DFT results

1. InGaZnO4 (amorphous), O atom (bonded to 2 Ga and 2 Zn; 3.97 Å from the defect) at interstitial H (charge -1; as a hydroxyl; nearest metals Zn at 2.5 Å, Ga at 2.6 Å, Ga at 2.6 Å, Zn at 2.7 Å and In at 3.0 Å): r2SCAN meta-GGA (remark: not checked against measurements; a learned potential made the glass; it may ionize in a larger cell; metals trap two of the electrons, and in HSE06 such forms are almost never as stable as charge +1; includes a lasting rearrangement of the glass; without the cell's charged background, about 0.2 eV higher per unit of positive charge; with the core hole its sign may differ) initial-state O 1s binding-energy shift (relative to its element's mean in the defect-free film) 0.37 eV, initial-state O 1s binding-energy shift (relative to the same atom without the defect) 0.20 eV